Simulation summary

Be3MgO4 (P3m1, no. 156) | DFT (PBE) | min. optical phonon freq. at Γ (imag. as negative) 128.5 cm^-1 | ε∞ (isotropic average) 3.125
Bi2BrI5 (Cm, no. 8) | PET-OMAD-S+D3(BJ) (machine-learned potential) | min. optical phonon freq. at Γ (imag. as negative) 27.89 cm^-1
AlCuNi (Cm, no. 8) | EAM (force field) (remark: doubtful: it relaxed to a cell whose proportions differ from the given one's by over 8%) | min. optical phonon freq. at Γ (imag. as negative) 75.46 cm^-1
Sc2YN3 (Immm, no. 71) | DFT (PBEsol) | min. optical phonon freq. at Γ (imag. as negative) 152.8 cm^-1
ZnSiN2 (R3m, no. 160) | PET-OMAD-S+D3(BJ) (machine-learned potential) | min. optical phonon freq. at Γ (imag. as negative) 174.0 cm^-1
GaInSSe (R3m, no. 160) | PET-OMAD-S+D3(BJ) (machine-learned potential) | min. optical phonon freq. at Γ (imag. as negative) 20.37 cm^-1
Ga5As4Sb (R3m, no. 160) | SevenNet-0 (machine-learned potential) | min. optical phonon freq. at Γ (imag. as negative) 30.95 cm^-1
In2AgNiPd (P3m1, no. 156) | SevenNet-0 (machine-learned potential) | min. optical phonon freq. at Γ (imag. as negative) 66.48 cm^-1
In2PSb (P3m1, no. 156) | DFT (PBEsol) | min. optical phonon freq. at Γ (imag. as negative) 32.52 cm^-1
V2Nb4C3 (C2/m, no. 12) | MACE-MPA-0 (machine-learned potential) | min. optical phonon freq. at Γ (imag. as negative) 131.5 cm^-1
In3PAsSb (Cm, no. 8) | DFT (PBEsol) | min. optical phonon freq. at Γ (imag. as negative) 44.02 cm^-1
SnSi2Ge3 (P3m1) | PET-OMAD-S (machine-learned potential) | min. optical phonon freq. at Γ (imag. as negative) 40.88 cm^-1
ScInN2 (P4/mmm) | DFT (PBEsol) | min. optical phonon freq. at Γ (imag. as negative) 150.4 cm^-1
AlGa2PAs2 (Cm, no. 8) | DFT (PBEsol) | min. optical phonon freq. at Γ (imag. as negative) 82.00 cm^-1
CuCo (P-3m1, no. 164) | MACE-MPA-0 (machine-learned potential) | min. optical phonon freq. at Γ (imag. as negative) 83.68 cm^-1
ZrHfN2 (P4/mmm, no. 123) | DFT (PBEsol) | min. optical phonon freq. at Γ (imag. as negative) 177.6 cm^-1